[r2SCAN on r2SCAN+rVV10 geometries] glassy SiO_x at x = 1.75 (Si40O70 structural model), reaction Si-O + NH3 → Si-NH2 + H-O of one molecule with one Si-O bond, single 1.63 Å bond picked for low TS energy, attacked Si 4-fold coordinated by O, leaving O 2-fold coordinated by Si, bond angle at that O 140° (remark: the same calculation in r2SCAN+rVV10 missed its lab check on reaction energies; the glass is a bond-switching model): ΔEr with respect to the isolated gas molecule and the empty glass host (exothermic if < 0) = 0.19 eV
[rev-vdW-DF2//r2SCAN+rVV10] amorphous TiO2 with 4.1 OH per nm², reaction O-H* + MoO2Cl2 → O-MoO2Cl* + HCl at a full inhibitor layer of butanethiol (bound by BuSH + OH* → C4H9S* + H2O; 2.7 per nm²), 1.46 nm² cell (remark: not checked against measurements; one patch of a glass that a learned potential made): ΔE_rxn (separated reactants → adsorbed products) = -0.46 eV
[RPBE//rev-vdW-DF2] formation of cyclo[CH(O)CHCHCHCHCH]* and H* from cyclo[CH(O)CH2CHCHCHCH]* on the Rh(111) facet (remark: not checked against measurements): reaction energy at infinite separation of the adsorbed species = -0.40 eV
[rev-vdW-DF2] the reaction SiH2Cl2* → SiHCl2* + H* on Si-terminated ZrSi2(021) (axes c < a < b) (remark: not checked against measurements): reaction energy at infinite separation of the adsorbed species = -1.22 eV